Calculated properties

At the r²SCAN level, CaHf(SO₄)₃ (space group R3c) shows a √⟨u_c²⟩ of Ca at 298 K of 0.105 angstrom, an rms displacement of Ca perpendicular to c at 298 K of 0.102 angstrom, a √⟨u_c²⟩ of Hf at 298 K of 0.074 angstrom, an rms displacement of Hf perpendicular to c at 298 K of 0.077 angstrom, a √⟨u_c²⟩ of S at 298 K of 0.098 angstrom and an rms displacement of S perpendicular to c at 298 K of 0.100 angstrom.
According to r²SCAN+U, Ba₃HfV₂O₉ (space group C2) has an RMS atomic displacement (Ba, a axis, 298 K) of 0.070 angstrom, an rms displacement u_rms of Ba along [010] at T = 298 K of 0.072 angstrom, a √⟨u_c²⟩ of Ba at 298 K of 0.071 angstrom, an RMS atomic displacement (Hf, a axis, 298 K) of 0.054 angstrom, an rms displacement u_rms of Hf along [010] at T = 298 K of 0.055 angstrom and a √⟨u_c²⟩ of Hf at 298 K of 0.054 angstrom.
At the r²SCAN level, Li₄GeO₄ (space group Cmcm) shows an RMS atomic displacement (Li, a axis, 298 K) of 0.101 angstrom, an rms displacement u_rms of Li along [010] at T = 298 K of 0.100 angstrom, a √⟨u_c²⟩ of Li at 298 K of 0.103 angstrom, an RMS atomic displacement (Ge, a axis, 298 K) of 0.062 angstrom, an rms displacement u_rms of Ge along [010] at T = 298 K of 0.066 angstrom and a √⟨u_c²⟩ of Ge at 298 K of 0.064 angstrom.
According to r²SCAN+U, TaVO4 (space group I41md) has a √⟨u_c²⟩ of Ta at 298 K of 0.056 angstrom, an rms displacement of Ta perpendicular to c at 298 K of 0.067 angstrom, a √⟨u_c²⟩ of V at 298 K of 0.055 angstrom, an rms displacement of V perpendicular to c at 298 K of 0.066 angstrom, a √⟨u_c²⟩ of O at 298 K of 0.069 angstrom and an rms displacement of O perpendicular to c at 298 K of 0.078 angstrom.
According to r²SCAN+rVV10, AgIn3P2Te2 (space group P-4m2) has a √⟨u_c²⟩ of Te at 298 K of 0.117 angstrom and an rms displacement of Te perpendicular to c at 298 K of 0.148 angstrom.
At the r²SCAN level, SrCuCrS3 (space group Cmcm) shows an RMS atomic displacement (Sr, a axis, 298 K) of 0.082 angstrom, an rms displacement u_rms of Sr along [010] at T = 298 K of 0.092 angstrom, a √⟨u_c²⟩ of Sr at 298 K of 0.120 angstrom, an RMS atomic displacement (Cu, a axis, 298 K) of 0.103 angstrom, an rms displacement u_rms of Cu along [010] at T = 298 K of 0.103 angstrom and a √⟨u_c²⟩ of Cu at 298 K of 0.101 angstrom.
According to r²SCAN+rVV10, Ag2InGaTe4 (space group I-42m) has a √⟨u_c²⟩ of Ag at 298 K of 0.191 angstrom, an rms displacement of Ag perpendicular to c at 298 K of 0.182 angstrom, a √⟨u_c²⟩ of In at 298 K of 0.143 angstrom, an rms displacement of In perpendicular to c at 298 K of 0.128 angstrom, a √⟨u_c²⟩ of Ga at 298 K of 0.128 angstrom and an rms displacement of Ga perpendicular to c at 298 K of 0.123 angstrom.
At the r²SCAN level, SrAu₃Ge (space group P4/nmm) shows a √⟨u_c²⟩ of Sr at 298 K of 0.141 angstrom, an rms displacement of Sr perpendicular to c at 298 K of 0.107 angstrom, a √⟨u_c²⟩ of Au at 298 K of 0.112 angstrom, an rms displacement of Au perpendicular to c at 298 K of 0.194 angstrom, a √⟨u_c²⟩ of Ge at 298 K of 0.097 angstrom and an rms displacement of Ge perpendicular to c at 298 K of 0.109 angstrom.
According to r²SCAN+rVV10, Ag₂CdSiTe₄ (space group I4̄2m) has a √⟨u_c²⟩ of Te at 298 K of 0.133 angstrom and an rms displacement of Te perpendicular to c at 298 K of 0.142 angstrom.
According to r²SCAN, SrSbAsO₆ (space group P312) has a √⟨u_c²⟩ of O at 298 K of 0.089 angstrom and an rms displacement of O perpendicular to c at 298 K of 0.081 angstrom.
At the r²SCAN level, α-YSF (space group P4/nmm) shows a √⟨u_c²⟩ of Y at 298 K of 0.075 angstrom, an rms displacement of Y perpendicular to c at 298 K of 0.068 angstrom, a √⟨u_c²⟩ of S at 298 K of 0.075 angstrom, an rms displacement of S perpendicular to c at 298 K of 0.073 angstrom, a √⟨u_c²⟩ of F at 298 K of 0.084 angstrom and an rms displacement of F perpendicular to c at 298 K of 0.090 angstrom.
At the r²SCAN+rVV10 level, C₂H₁₂ClNNa₂O₈P₂ (space group P2₁/m) shows an RMS atomic displacement (P, a axis, 298 K) of 0.099 angstrom, an rms displacement u_rms of P along [010] at T = 298 K of 0.107 angstrom, a √⟨u_c²⟩ of P at 298 K of 0.105 angstrom, an RMS atomic displacement (O, a axis, 298 K) of 0.128 angstrom, an rms displacement u_rms of O along [010] at T = 298 K of 0.142 angstrom and a √⟨u_c²⟩ of O at 298 K of 0.129 angstrom.
At the r²SCAN+rVV10 level, ZrS₃ (space group P2₁/m) shows an RMS atomic displacement (Zr, a axis, 298 K) of 0.083 angstrom, an rms displacement u_rms of Zr along [010] at T = 298 K of 0.066 angstrom, a √⟨u_c²⟩ of Zr at 298 K of 0.086 angstrom, an RMS atomic displacement (S, a axis, 298 K) of 0.094 angstrom, an rms displacement u_rms of S along [010] at T = 298 K of 0.094 angstrom and a √⟨u_c²⟩ of S at 298 K of 0.101 angstrom.
According to r²SCAN, α-cristobalite SiO2 (space group P41212) has a √⟨u_c²⟩ of Si at 298 K of 0.088 angstrom, an rms displacement of Si perpendicular to c at 298 K of 0.087 angstrom, a √⟨u_c²⟩ of O at 298 K of 0.117 angstrom and an rms displacement of O perpendicular to c at 298 K of 0.131 angstrom.
According to r²SCAN, La₄MnOSe₆ (space group P6₃mc) has a √⟨u_c²⟩ of Se at 298 K of 0.103 angstrom and an rms displacement of Se perpendicular to c at 298 K of 0.109 angstrom.
According to r²SCAN, Gd₃BiO₇ (space group P1̄) has an RMS atomic displacement (O, a axis, 298 K) of 0.081 angstrom, an rms displacement u_rms of O along [010] at T = 298 K of 0.085 angstrom and a √⟨u_c²⟩ of O at 298 K of 0.087 angstrom.
According to r²SCAN, Sr₂Sn₃O₈ (space group C2/m) has an RMS atomic displacement (Sr, a axis, 298 K) of 0.075 angstrom, an rms displacement u_rms of Sr along [010] at T = 298 K of 0.079 angstrom, a √⟨u_c²⟩ of Sr at 298 K of 0.084 angstrom, an RMS atomic displacement (Sn, a axis, 298 K) of 0.072 angstrom, an rms displacement u_rms of Sn along [010] at T = 298 K of 0.063 angstrom and a √⟨u_c²⟩ of Sn at 298 K of 0.062 angstrom.
At the r²SCAN level, MnMoN₂ (space group Pbcm) shows an RMS atomic displacement (N, a axis, 298 K) of 0.061 angstrom, an rms displacement u_rms of N along [010] at T = 298 K of 0.061 angstrom and a √⟨u_c²⟩ of N at 298 K of 0.061 angstrom.
At the r²SCAN level, D022 VPt₃ (space group I4/mmm) shows a √⟨u_c²⟩ of V at 298 K of 0.068 angstrom, an rms displacement of V perpendicular to c at 298 K of 0.067 angstrom, a √⟨u_c²⟩ of Pt at 298 K of 0.063 angstrom and an rms displacement of Pt perpendicular to c at 298 K of 0.061 angstrom.
At the r²SCAN+rVV10 level, Ag₂MgSiTe₄ (space group I4̄2m) shows a √⟨u_c²⟩ of Te at 298 K of 0.133 angstrom and an rms displacement of Te perpendicular to c at 298 K of 0.140 angstrom.
At the r²SCAN level, LaAlSe₂ (space group Pm) shows an RMS atomic displacement (Se, a axis, 298 K) of 0.094 angstrom, an rms displacement u_rms of Se along [010] at T = 298 K of 0.090 angstrom and a √⟨u_c²⟩ of Se at 298 K of 0.085 angstrom.
According to r²SCAN, LaGaTeO₆ (space group P3̄1c) has a √⟨u_c²⟩ of O at 298 K of 0.089 angstrom and an rms displacement of O perpendicular to c at 298 K of 0.085 angstrom.
According to r²SCAN, monoclinic Y₄Al₂O₉ has an RMS atomic displacement (O, a axis, 298 K) of 0.079 angstrom, an rms displacement u_rms of O along [010] at T = 298 K of 0.080 angstrom and a √⟨u_c²⟩ of O at 298 K of 0.086 angstrom.
At the r²SCAN+rVV10 level, Sr₅MnS₆ (space group C2/m) shows an RMS atomic displacement (S, a axis, 298 K) of 0.100 angstrom, an rms displacement u_rms of S along [010] at T = 298 K of 0.100 angstrom and a √⟨u_c²⟩ of S at 298 K of 0.101 angstrom.